DFT results

[r2SCAN] H interstitial defect near the Al2O3–GaN(0001) interface, interface 2: Al2O3 on the (000-1) N-terminated face of GaN, site 3.5 Å into the GaN, bonded to 1 N at q = +1, to 3 Ga at q = -1 (remark: one site in one model; a metastable level in HSE06; the H stays a proton, with its electrons on the stack's own atoms; its depth differs with its charge; the same calculation in HSE06 missed its lab check): transition level above valence band of GaN (0/-1) = 1.30 eV
[r2SCAN] N vacancy near the interface of SiO2 deposited on the polar faces of GaN, 1.3 Å deep in GaN, interface 1, Ga-face (0001) GaN/SiO2 (remark: one site in one model; one charge is only metastable; the same calculation in HSE06 missed its lab check): transition level above valence band of GaN (-2/-3) = 3.56 eV
[HSE06] H_i near the interface of Al0.25Ga0.75N grown pseudomorphically on GaN(0001), defect 5.3 Å deep in GaN from interface 1, gallium face (0001) in contact with Al0.25Ga0.75N, attached to 1 N when its charge is +1 and 3 Ga when it is -1 (remark: one site in one model; a metastable level; this method missed its lab check): transition level above valence band of GaN (0/-1) = 2.02 eV, transition level below conduction band of GaN (0/-1) = 1.19 eV, transition level above valence band of Al0.25Ga0.75N (0/-1) = 2.28 eV, transition level below conduction band of Al0.25Ga0.75N (0/-1) = 1.43 eV
[r2SCAN] N vacancy near the interface of Si3N4 deposited on the polar faces of GaN, 5.5 Å into amorphous Si3N4 from interface 1 (Ga face, (0001), of GaN), site bonded to 3 Si (remark: one site in one model; one charge is only metastable; the defect moves or rebonds away from this site; the same calculation in HSE06 missed its lab check): transition level above valence band of GaN (+1/0) = 2.44 eV